DFT results

cubic perovskite EuH₃Pd was studied in r2SCAN, where its formation enthalpy equals -0.59 eV atom⁻¹.

F₇Li₄Sc (F4̄3m, #216) was studied in r2SCAN, where its formation enthalpy equals -3.52 eV atom⁻¹.

Within r2SCAN, Co₂Hf₂Ni₅ (C2/m, #12) is found to have a formation enthalpy of -0.36 eV atom⁻¹.

double perovskite Ba₂MnO₆W was studied in r2SCAN+U, where its formation enthalpy equals -2.79 eV atom⁻¹.

Within r2SCAN, As₃Ni₂Ti₄ (Amm2, #38) is found to have a formation enthalpy of -0.86 eV atom⁻¹.

Al₂MnRu (P4/mmm, #123) was studied in r2SCAN, where its formation enthalpy equals -0.55 eV atom⁻¹.

OsGe2 (C2/m) was studied in r2SCAN, where its formation enthalpy equals -0.06 eV atom⁻¹.

Within r2SCAN+rVV10, Ag₂C₂O₆Zn (R3̄, #148) is found to have a formation enthalpy of -1.18 eV atom⁻¹.